Simulation summary

Formula, Space group, Case, Functional, Surface formation energy [J m⁻²]
Heusler Co2VGa, -, "(1 1 0) surface plane, Co2VGa termination above Co2VGa", DFT-r2SCAN, 2.47
monoclinic ordered Hf0.5Zr0.5O2, No. 14, "(0 1 0) surface plane, 2 O termination above HfZr", DFT-r2SCAN, 1.41
orthorhombic NiAl3 (nickel trialuminide), No. 62, "(1 0 0) surface plane, Al termination above Ni", DFT-r2SCAN, 1.44
AgB2S4O16, P-1, "(110) surface, ending in O over half a plane of O, S (out of SO), O (out of SO), half a plane of O, O, B, S, O and O", DFT-r2SCAN, 0.29
VO(AsO4), Pnma, "(001) surface, ending in 2 O (out of VO2) over V (out of VO2), O, As, 4 O, As, O, VO2 and VO2", DFT-r2SCAN, 0.58
LaCr4Al8, I4/mmm, "(110) surface, ending in half a plane of LaCr2 over 2 Al", DFT-r2SCAN, 1.77
tetragonal U2Pt2In, No. 127, "(1 1 0) surface plane, half a layer of In termination above U", DFT-r2SCAN, 1.50
ZrAs, Fm-3m, "(110) surface, ending in ZrAs over ZrAs", DFT-r2SCAN, 1.33
tetragonal Ba5Sb3F, No. 140, "(0 0 1) surface plane, half a layer of SbF termination above 2 Ba", r2SCAN+rVV10, 0.66
orthorhombic Co3Ga2Ge, No. 65, "(1 3 0) surface plane, half a layer of Ga2Ge termination above 3 Co", DFT-r2SCAN, 1.81
Sc3Pt2Au, P4/mmm, "(001) surface, ending in half a plane of Au over Sc", DFT-r2SCAN, 1.41
hexagonal Er3CuSnS7, No. 173, "(11-20) surface plane, half a layer of Cu2Sn2S2 termination above ErS2", DFT-r2SCAN, 0.83
monoclinic Sr2Cu2HfS5, No. 12, "(3 1 -1) surface plane, Cu termination above SrS", DFT-r2SCAN, 0.46
tetragonal Ti6CN2, No. 136, "(0 0 1) surface plane, Ti2N termination above Ti2C", DFT-r2SCAN, 2.89
tetragonal DyCuAs2, No. 129, "(1 0 0) surface plane, DyCuAs2 termination above DyCuAs2", DFT-r2SCAN, 1.23
Cd3BeSe4, P-43m, "(210) surface, ending in half a plane of Cd over Se", r2SCAN+rVV10, 0.76
rhombohedral Sr3(BO3)2 (strontium orthoborate), No. 167, "(10-11) surface plane, O termination above SrBO", DFT-r2SCAN, 1.16
copper molybdate-III, No. 2, "(1 1 1) surface plane, 2 O termination above O", DFT-r2SCAN, 0.40
A15 V3Pd, No. 223, "(1 0 0) surface plane, half a layer of V termination above V2Pd", DFT-r2SCAN, 2.70
cubic perovskite SrNbO3, -, "(1 0 0) surface plane, half a layer of SrO termination above NbO2", DFT-r2SCAN, 1.43
monoclinic C5H6O6U, No. 14, "(0 1 0) surface plane, H termination above H, H, HC (out of H3C), O, O (out of CO), half a layer of C, half a layer of C, half a layer of C, C (out of CO), 2 H (out of H3C), 2 O and O", r2SCAN+rVV10, 0.43
orthorhombic Cu2O (copper(I) oxide), No. 63, "(0 1 0) surface plane, Cu termination above O", DFT-r2SCAN, 0.30
monoclinic La2O2(SO4) (lanthanum oxysulfate), No. 15, "(2 0 -1) surface plane, 2 O termination above O", DFT-r2SCAN, 0.69
hexagonal Zr5AlSb3, No. 193, "(10-10) surface plane, Sb termination above Zr", DFT-r2SCAN, 1.19
Nb3Au, Pm-3n, "(100) surface, ending in half a plane of Nb over Nb2Au", DFT-r2SCAN, 2.35
monoclinic La6As3PS2, No. 12, "(1 0 0) surface plane, La2AsS termination above La2AsP", r2SCAN+rVV10, 0.76
cubic EuAl2, No. 227, "(1 1 0) surface plane, half a layer of Al termination above EuAl", DFT-r2SCAN, 1.14
tetragonal KSb4F13, No. 82, "(1 1 0) surface plane, half a layer of K termination above F", DFT-r2SCAN, 0.23
BaSrSn, Pnma, "(001) surface, ending in Ba over Sn", DFT-r2SCAN, 0.53
Li2O, Fm-3m, "(331) surface, ending in Li over O", DFT-r2SCAN, 0.94
orthorhombic Sr3Ni4Ge4, No. 71, "(0 1 7) surface plane, Ni termination above Ni and Ge", DFT-r2SCAN, 0.85
rhombohedral ordered Ga1.5Al0.5O3, No. 148, "(10-11) surface plane, AlO termination above O", DFT-r2SCAN, 1.86